Calculated properties

With TASK on r2SCAN geometries, we obtain for InGaZnO4 in the R3m structure with 25% Ta occupancy of the In positions (dopant density 3.1×10²¹ cm⁻³) (Ga/Zn layer-ordered crystal, periodic neutral dopants, pristine r2SCAN cell, no SOC) (remark: not checked against measurements; dopant states pin the Fermi level, so the carrier count is an estimate) a mean energy of the lowest majority-spin Ta d level in the conduction band (above the valence band edge) of 3.41 eV, a bottom of the lowest majority-spin Ta d level in the conduction band (above the valence band edge) of 2.76 eV, a top of the lowest majority-spin Ta d level in the conduction band (above the valence band edge) of 3.72 eV, an occupancy of the lowest majority-spin Ta d resonance in the conduction band of 100 % and a share on Ta of the lowest majority-spin Ta d level in the conduction band of 69 %.

With HSE06 on r2SCAN geometries, we obtain for InGaZnO4 (R3m) with Ta on 25% of the Ga sites (3.1×10²¹ cm⁻³) (crystal with Ga and Zn in separate layers, periodic array of neutral dopants, at the undoped r2SCAN lattice, no spin-orbit coupling) (remark: not checked against measurements; dopant states pin the Fermi level, so the carrier count is an estimate) a mean energy of the lowest majority-spin Ta d level in the conduction band (above the valence band edge) of 5.10 eV, a bottom of the lowest majority-spin Ta d level in the conduction band (above the valence band edge) of 4.84 eV, a top of the lowest majority-spin Ta d level in the conduction band (above the valence band edge) of 5.26 eV, an occupancy of the lowest majority-spin Ta d resonance in the conduction band of 34 % and a share on Ta of the lowest majority-spin Ta d level in the conduction band of 66 %.

With DFT (r2SCAN), we obtain for β-Ga2O3 (space group C2/m) doped with 1.6×10²¹ cm⁻³ Ta (4.17% substitution on the Ga sublattice) (periodically repeated neutral dopants, site with 6 O neighbors, r2SCAN lattice constants of the pristine host, no SOC) (remark: not checked against measurements) a mean energy of the lowest majority-spin Ta d level in the conduction band (above the valence band edge) of 3.47 eV, a bottom of the lowest majority-spin Ta d level in the conduction band (above the valence band edge) of 3.23 eV, a top of the lowest majority-spin Ta d level in the conduction band (above the valence band edge) of 3.55 eV, an occupancy of the lowest majority-spin Ta d resonance in the conduction band of 100 % and a share on Ta of the lowest majority-spin Ta d level in the conduction band of 74 %.